PBEsol on rescaled r²SCAN geometries run on an extra Ar atom in amorphous Ru50Ta50, mean over cells, without zero-point energy (remark: not checked against measurements; a site's energy may be too low, if the glass itself settled; a most stable site has a host atom moved to another place, and a lower one may have been missed; the chain of hops may not join up in DFT; for H in metallic glasses such barriers are mostly above the measured ones; a learned potential made the glass) finished: diffusion energy barrier = 2.57 eV
PBEsol on rescaled r²SCAN geometries run on added carbon atom in amorphous MoN, averaged over cells, excluding ZPE (remark: not checked against measurements; a most stable site has a host atom moved to another place, and a lower one may have been missed; the glass itself settled at a saddle, which makes this unsure; leaves out a cell with no converged saddle; for H in metallic glasses such barriers are mostly above the measured ones; a learned potential made the glass) finished: diffusion energy barrier = 3.05 eV
RPBE on rescaled r²SCAN geometries run on added fluorine atom in amorphous W2N, in one cell, at the highest saddle of the easiest endless path, with nearby atoms W 2.07, N 2.24, N 2.27, N 2.35, W 2.49 Å away, without zero-point energy (remark: not checked against measurements; a cell of the glass isn't fully settled; the settled glass's own saddles weren't calculated, which makes the barrier unsure; a most stable site has a host atom moved to another place, and a lower one may have been missed; for H in metallic glasses such barriers are mostly above the measured ones; a learned potential made the glass) finished: diffusion energy barrier = 3.13 eV
RPBE on rescaled r²SCAN geometries run on added oxygen atom in amorphous W2C, averaged over cells, excluding ZPE (remark: not checked against measurements; an unconverged hop may be higher; a most stable site has a host atom moved to another place, and a lower one may have been missed; for H in metallic glasses such barriers are mostly above the measured ones; a learned potential made the glass) finished: diffusion energy barrier = 2.63 eV